DFT results

crystal; symmetry; theory; magnetic moment per atom [Bohr magnetons per atom]
V3Rh2Pd3; Immm; r2SCAN; 0.0